First-principles data

## wurtzite-structure ZnS with 41.7% of its cation sites occupied by Cd, stress-free, one quasi-random Zn28Cd20S48 cell
r2SCAN+rVV10 results
density (ρ): 4.507 g/cm3
effective polar phonon frequency for E ⊥ c: 257 cm⁻¹
effective polar-mode frequency along the c-axis: 254 cm⁻¹